First-principles data

## an O vacancy with added N near the interface of amorphous HfO2 on amorphous In2O3, 2.4 Å into the amorphous In2O3 from interface 1
TASK results
remark: one site in one model; shallow levels aren't counted; includes a wider rearrangement of the stack
most stable defect charge state with the Fermi energy at the amorphous In<sub>2</sub>O<sub>3</sub> valence-band edge: 4 e
q at E<sub>F</sub> = E<sub>CBM</sub> of amorphous In<sub>2</sub>O<sub>3</sub>: -1 e